Simulation summary

According to r2SCAN, the Mg_{C} defect in diamond (carbon) (uncharged, 2 unpaired e⁻) (remark: rough, as its spin state depends on the k-points; rough, as a distortion around the defect is nearly unstable; sensitive to a small gap between the defect's levels) has an on-site IFC of Mg (softest axis) of 23.1 eV/Å², an intermediate principal value of the onsite force-constant tensor Φ_ii of the magnesium atom of 23.1 eV/Å² and an on-site force constant of Mg along the stiffest direction of 31.0 eV/Å².